First-principles data

Calculations on a silver-for-tantalum substitution (AgTa) in AlB2-type TaB₂ (sublattice concentration 1/24) with PET-OMat-S (machine-learned potential) yield an energy of substitution of 4.0 eV.
With r²SCAN+D3(BJ), we obtain for a vanadium-for-tantalum substitution (site 1 of 3) in hexagonal TaSe₂ (P6̄m2, hexagonal) (sublattice concentration 1/12) (remark: doubtful: the cells may be in different spin or electronic states, so their differences needn't come from the stated change) an energy of substitution of -0.1 eV.